{"formula": "PbGeTe4", "sg": "I422", "case": "+1% biaxial strain in the (001) plane", "xc": "MACE-MPA-0 (machine-learned potential)", "volume [Å³/atom]": 32}
{"formula": "AlB₃N₄", "sg": "P4̄3m", "xc": "GGA-PBEsol", "volume [Å³/atom]": 7}